First-principles data

Within PBE0-D3(BJ), the gas-phase reaction Hf(nPr)(NMe2)3 → HfH(NMe2)3 + propene (remark: not checked against measurements) is found to have a reaction enthalpy ΔHr at T = 298 K of 117.9 kJ/mol and a reaction entropy at 298 K and 1 bar of 168 J/(mol K).
Within scalar-relativistic LDA, an isolated system of one neutral cadmium atom and one neutral mercury atom (lowest-energy electronic solution found, classical scattering integral over the repulsive part of the pair potential, energy as ECM) (remark: not checked against measurements) is found to have a transport cross section at 100 eV of 5.82 Å², a transport cross section at 300 eV of 3.79 Å², a transport cross section at 1000 eV of 2.17 Å² and a transport cross section at 3000 eV of 1.22 Å².
Within PBE0-D3(BJ), the gas-phase reaction Y(acnac)3 → Y(acnac)2 + acnac (acnac: 4-methylamino-3-penten-2-onato) is found to have a d(Y-N) to the leaving ligand in the reactant of 2.410 Å, a d(Y-O) to the leaving ligand in the reactant of 2.220 Å, a Σ(Wiberg-Mayer bond orders) to the leaving ligand of 0.84, a Bader charge of the leaving ligand in the reactant of -0.77 e and an electronic dissociation energy with fragments kept at their geometries in the reactant of 577 kJ/mol.
Interstitial Ru in γ-InSe (R3m) was studied in HSE06 hybrid DFT (remark: a lower state may be missing; this method missed its lab check on levels), where its zero-phonon energy for electron capture at a centre of charge +1 equals 0.98 eV, its reorganisation energy λ for electron capture by a centre of charge +1 equals 0.25 eV, its mean phonon energy ħω for electron capture at q = +1 equals 20 meV, its Huang–Rhys factor (lower bound) for electron capture in the +1 charge state equals 12.2, its classical activation energy for non-radiative electron capture by a centre of charge +1 equals 0.54 eV and its vertical emission energy for radiative electron capture by the +1 state equals 0.73 eV.
A Zn atom (bonded to 5 O; 3.48 Å from the defect) at an O vacancy (charge +2; the missing O was bonded to 2 In and 2 Zn; nearest metals In at 1.8 Å, Zn at 2.2 Å, Zn at 2.5 Å, In at 2.9 Å and Zn at 3.2 Å) in amorphous In-Zn mixed oxide with a molar In-to-Zn ratio of 1:5 was studied in HSE06 on r2SCAN geometries (remark: such values missed their lab check; a learned potential made the glass), where its ⁶⁷Zn quadrupolar coupling constant C_Q equals -22.4 MHz.
the product complex for the gas-phase ligand-exchange reaction MoOCl₄ + Zn(C₂H₅)₂ → MoO(C₂H₅)Cl₃ + Zn(C₂H₅)Cl (S = 0) was studied in ωB97X-V, where its scissile Mo–Cl bond distance equals 2.71 Å, its Mayer bond order of the Mo–Cl bond broken in the reaction equals 0.51, its scissile Zn–C bond distance equals 4.21 Å, its Mayer bond order of the Zn–C bond broken in the reaction equals 0.00, its distance between the Mo and C atoms that become bonded in the reaction equals 2.08 Å and its MBO(Mo–C) for the bond formed during the reaction equals 1.10.
Within rev-vdW-DF2 on r2SCAN+rVV10 geometries, one HF molecule in a-SiO₂ (1 OH per 6 Si, Si₃₆O₇₅H₆ supercell) (site of lowest insertion energy in one supercell, nearest atom of the unperturbed glass 2.38 Å from its center, tightest contact H–O 1.56 Å) (remark: not checked against measurements; the glass is a bond-switching model) is found to have an incorporation energy E_inc (free-gas reference, negative means bound) of -0.72 eV.
Within PBE0-D3(BJ)//ωB97X-D3(BJ), the gas-phase ion-pair formation e⁻ + GaMe3(NCMe) → GaMe2(NCMe)⁺ + CH3⁻ + e⁻ (NCMe: acetonitrile) (remark: not checked against measurements) is found to have a thermochemical threshold at 0 K of 7.91 eV.
Within PBEsol + defect scattering theory, a C dopant on a Si site in zirconium silicide ZrSi₂ (Cmcm) (4c silicon site, first neighbor another silicon atom 2.60 Å away) (remark: not checked against measurements) is found to have an isotropic average of the dilute-limit defect resistivity per at.% of 28.1 μΩ cm per at.%.
the aqueous cleavage of the Si-O bond of SiF3-OSO2OH (a cluster model of SiO2 in sulfuric acid) by acid hydrolysis with H3O⁺ (associative pathway, 3 additional explicit waters, etchant concentration 1 mol/L) was studied in r2SCAN-D4/SMD//B3LYP-D4 (remark: this method missed its lab check; the change with temperature is unreliable; a lower path may exist; probably too high, as the hydronium must stay beside the bond), where its per-bond log10 TST rate (rate in s⁻¹) for 1 M etchant at T = 80 °C equals 8.7 and its per-bond log10 TST rate (rate in s⁻¹) for 1 M etchant at T = 160 °C equals 7.6.
the gas-phase dissociation BMeI⁻ → BMe + I⁻ was studied in ωB97M-V//ωB97X-D3(BJ) (remark: not checked against measurements), where its dissociation energy (T = 0 K) equals 0.46 eV.
tetragonal P42/nmc Hf₀.₅Zr₀.₅O₂ with Sc substituting 6.25% of the cation sites and charge-compensating vacancies on 1.56% of the O sites (-3% biaxial strain relative to the polar phase's (111) plane, lowest-energy orientation for this phase, one Hf₁₅Zr₁₅Sc₂O₆₃ SQS cell) was studied in DFT-LDA (remark: the same calculation in r2SCAN+rVV10 missed its lab check; the tetragonal cell is distorted, and is tetragonal only on average), where its film energy relative to the polar orthorhombic phase (Pca2_1) film equals -30.2 meV per formula unit.
Within rev-vdW-DF2 with HSE06 band edges, Ti on Ga's site in ZnInGaO4 (R3m) (with the pure elements as reservoirs) (remark: not checked against measurements) is found to have a defect formation enthalpy with the Fermi energy at midgap of -4.18 eV and a ground-state defect charge for EF − EV = Eg/2 of 1 e.
Within r2SCAN+rVV10//rev-vdW-DF2, the HBr* → Br* + H* step on silicon-terminated C54-TiSi₂(111) (remark: not checked against measurements) is found to have an energy change of the surface reaction, each species adsorbed on its own of -1.27 eV.
Within HSE06-D3(BJ)//r2SCAN+rVV10, the reaction ZrCl3* + F* + HCl(g) → ZrCl4* + HF(g) at a top Zr atom (originally bonded to 6 F) on β-ZrF₄(1̄11) surface (surface area of 1.80 nm² per cell) (remark: not checked against measurements; a state may be metastable) is found to have a ligand-uptake reaction energy of 0.71 eV.
interstitial Cu in amorphous WO₃ (+2 charge state, average over supercells) was studied in PBEsol on r2SCAN geometries (remark: not checked against measurements; a learned potential made the glass; a lower path may be missing), where its migration barrier over 10 Å from the lowest-energy site equals 1.75 eV.
Within transition-state theory on optB88-vdW//r2SCAN+rVV10, the reaction H2 → H* + H* (on the surface's metal atoms) on bare cubic TaN(100), distorted (lateral cell area 1.54 nm², under 10 Pa of gas) (remark: r2SCAN+rVV10 missed its lab check on barriers; a structure isn't fully relaxed; assumes that the H is carried off; its electronic state is in doubt; the ideal slab's distortion is peculiar to this cell) is found to have a log10(net TOF / s⁻¹) at 150 °C, without competing reactions of -0.8, a log10(net TOF / s⁻¹) at 250 °C, without competing reactions of -0.1, a log10(net TOF / s⁻¹) at 350 °C, without competing reactions of 0.4 and a log10(net TOF / s⁻¹) at 450 °C, without competing reactions of 0.7.
Within HSE06-D3(BJ)//r2SCAN+rVV10 with a ωB97M-V cluster correction, the reaction O-MoCl4* + iPrOH → O-MoCl3(OiPr)* + HCl (co-reactant's ligand exchange; following O-H* + MoCl5 → O-MoCl4* + HCl; the grafted Mo is bonded to one O of the surface) on α-cristobalite SiO2(101) with 4.9 single silanols per nm² (1.63 nm² cell) (remark: not checked against measurements) is found to have a pre-reaction adsorption energy, negative when bound of -1.15 eV, an energy of reaction between isolated reactants and isolated products of 0.03 eV, an energy change from separated reactants to products still adsorbed on the surface of -0.25 eV and an energy needed to release the adsorbed product into the gas phase of 0.29 eV.
Within ωB97M-V//ωB97X-D3(BJ), the gas-phase dissociative electron attachment e⁻ + CrBr4 → CrBr3 + Br⁻ (remark: not checked against measurements; unsure, as CCSD(T) disagrees) is found to have a thermochemical threshold at 0 K of -1.63 eV.
An O atom (bonded to 2 In and 2 Zn; 3.00 Å from the defect) at an O vacancy (charge +2; the missing O was bonded to 2 In and 2 Zn; nearest metals Zn at 2.1 Å, In at 2.1 Å, In at 2.5 Å, Zn at 2.7 Å and Zn at 3.3 Å) in amorphous 1:1:2 indium-gallium-zinc oxide was studied in LAK on r2SCAN geometries (remark: such values missed their lab check; a learned potential made the glass), where its ¹⁷O NMR quadrupolar coupling parameter C_Q equals -1.61 MHz.
Within PBEsol ΔSCF on r2SCAN geometries, C on Ge's site next to Sb on Ge's site in diamond-cubic Ge (Fd-3m) (at the measured lattice, charge +1, atom: C with 3 Ge at 2.10 Å and 1 Sb at 2.27 Å, part of the defect) (remark: such values missed their lab check; one k-point can split like atoms by about 0.3 eV; less sure, as charge may have moved towards the hole) is found to have a ΔEB(C 1s) relative to C_Ge (q = 0) of 0.32 eV.
an isolated system of one neutral neon atom and one neutral aluminum atom (lowest-energy electronic solution found, classical scattering integral over the repulsive part of the pair potential, energy as ECM) was studied in scalar-relativistic LDA (remark: not checked against measurements), where its transport cross section at 100 eV equals 2.21 Å², its transport cross section at 300 eV equals 1.22 Å², its transport cross section at 1000 eV equals 0.489 Å² and its transport cross section at 3000 eV equals 0.195 Å².
Within B2GP-PLYP-D3(BJ)//ωB97X-D3(BJ), the gas-phase dissociative ionization e⁻ + CdMe2 → CdMe⁺ + CH3 + 2 e⁻ (remark: not checked against measurements) is found to have a thermochemical threshold at 0 K of 9.61 eV.
The reaction Hf* + 4 F* + 3 H(Me2amd)(g) → Hf vacancy + HfF(Me2amd)3(g) + 3 HF(g) (Me2amd = N,N'-dimethylacetamidinate) at a top Hf atom (originally bonded to already come out onto the surface, 6.3 Å from its site, and has 6 F) on fluorinated monoclinic HfO₂(1̄11) surface at a F coverage of 18.3 nm⁻² (surface: rebuilt, cell area: 1.31 nm²) was studied in rev-vdW-DF2//r2SCAN+rVV10 (remark: r2SCAN+rVV10 missed its lab check on which materials etch; the surface has many rebuilt forms, and lower ones may exist; the surface is metastable, as it has a lower form), where its energy change of the overall reaction per etched atom equals 3.56 eV.